DFT results

SrLaAg₂Ge₂ (P3̄m1, #164) by vdW-DF-cx (remark: doubtful: it relaxed to a cell whose proportions differ from the given one's by over 8%) => formation energy per atom -0.58 eV atom⁻¹
Sc₃NiAl₅ (P6̄2m, #189) by SevenNet-0 (machine-learned potential) => formation energy per atom -0.57 eV atom⁻¹
Pr₂Cu₂GeSn (P6̄m2, #187) by SevenNet-l3i5 (machine-learned potential) => formation energy per atom -0.60 eV atom⁻¹
HgBe₂ZnS₂Se₂ (Cmm2, #35) by PBEsol => formation energy per atom -0.64 eV atom⁻¹